Computed values

With SCAN+rVV10, we obtain for lead dioxide (001) in Pnnm, No. 58 (t_film = 8.5 Å) a calculated lowest direct band-gap energy E_dir of 0.165 eV. With HISS, we obtain for InAlSe2 in P-1 a calculated lowest direct band-gap energy E_dir of 1.480 eV.